formula	space group	case	method	unit-cell parameter a [Å]	unit-cell parameter c [Å]	average nearest-neighbor distance at the 4-coordinate dopant site [Å]	lattice volume change on a per-atom basis [%]
wurtzite magnesium selenide	-	chlorine-on-selenium substitution, on 1 of 18 sublattice sites	DFT (r2SCAN)	4.222	6.841	2.646	0.822
LaZnSbS	R-3m	phosphorus-on-antimony substitution, on 1 of 8 sublattice sites	DFT (r2SCAN)	4.578	35.07	2.535	-1.780